## BaIr2Sn2 (I4/mmm), (100) surface, 4.4 Å film
PBEsol results
density of states within about 0.2 eV of the Fermi level: 0.765 states/eV per atom

## (110)-oriented MoPt₂Ge₃ surface (#26), d_slab = 10.1 Å
SOGGA results
density of states within about 0.2 eV of the Fermi level: 0.440 states/eV per atom

## Mg4NiAu2 (R-3m), (10-10) surface, 5.2 Å film
rMS-RPBEl results
density of states within about 0.2 eV of the Fermi level: 0.475 states/eV per atom

## Ca3Pd2In3Ge (P-62m), (10-10) surface, 19.7 Å film
HSE06 results
density of states within about 0.2 eV of the Fermi level: 0.288 states/eV per atom

## La₂PdCu (#38)
vdW-DF2 results
density of states within about 0.2 eV of the Fermi level: 1.060 states/eV per atom
mean Fermi velocity: 3.109 10⁵ m/s

## VSnS₄ (#12), two-dimensional (2D) nanosheet, 1-layer
rVV10 results
density of states within about 0.2 eV of the Fermi level: 0.375 states/eV per atom
spin polarisation near the Fermi level: 67.08 %
largest spin moment on one atom: 0.730 μB

## (010)-oriented Mn₃ReO₆ surface (#14), d_slab = 10.5 Å
PBEsol results
remark: not the ground state; doubtful: the cell isn't fully relaxed
density of states within about 0.2 eV of the Fermi level: 0.171 states/eV per atom
spin polarisation near the Fermi level: 93.23 %
largest spin moment on one atom: 3.950 μB

## (112̄0)-oriented LaY₄Se₅ surface (#166), d_slab = 4.0 Å
HSE06 results
density of states within about 0.2 eV of the Fermi level: 0.592 states/eV per atom

## MnNiSn (F-43m), (110) surface, 8.2 Å film
LDA results
density of states within about 0.2 eV of the Fermi level: 0.575 states/eV per atom
largest spin moment on one atom: 4.246 μB

## LaAuSTe (R-3m), sheet, 2 layers
rVV10 results
density of states within about 0.2 eV of the Fermi level: 0.035 states/eV per atom

## L12 TiAl₃
HSE06 results
density of states within about 0.2 eV of the Fermi level: 0.472 states/eV per atom
mean Fermi velocity: 6.018 10⁵ m/s

## (100)-oriented Sn₅Se₅S surface (#12), d_slab = 12.2 Å
HSE12s results
density of states within about 0.2 eV of the Fermi level: 0.422 states/eV per atom